Calculated properties

Mg3TiCo3Rh (space group I212121)
functional: r2SCAN
avg. distance from Co to its 14 NNs: 2.764 angstrom

Co3RhCu4Al8 (space group Imm2)
functional: r2SCAN
avg. distance from Co to its 14 NNs: 2.690 angstrom